First-principles data

Within PBEsol, Sr2Pd4ZnGe3 [#115] is found to have a mean density of states in a window of roughly ±0.2 eV centred on EF of 0.508 states/eV per atom.
Within PBEsol, MnRh5Cu2 [#139] (+1.6% (100) biaxial strain, out-of-plane dimension fixed) is found to have a mean density of states in a window of roughly ±0.2 eV centred on EF of 1.042 states/eV per atom, a DOS spin polarization near EF of 27.18 %, a maximum spin magnetic moment on a single atom of 2.572 μB, a ΔE vs. the undeformed cell of 10.19 meV atom⁻¹ and a mean in-plane stress σ∥ (positive = tensile) of 7.481 GPa.